Computed values

When O interstitial near the amorphous Al<sub>2</sub>O<sub>3</sub>/amorphous InGaZnO<sub>4</sub> interface (5.0 Å into the amorphous Al2O3 from interface 2, bonded to 1 O at charge +2, bonded to 3 Al at charge -2, Fermi level at the VBM of amorphous InGaZnO4, against O2 molecules) is calculated with DFT-r2SCAN (remark: one site in one model; its depth differs with its charge; not checked against measurements), the formation energy of the +1 charge state is 0.65 eV and the formation energy of the -2 charge state is 3.05 eV.